formula; method; remark; ΔEf (vs. HF(g), CH₄(g), H₂(g)) [eV]
Rh(211) with adsorbed CF₃; rev-vdW-DF2; this method missed its lab check; 1.96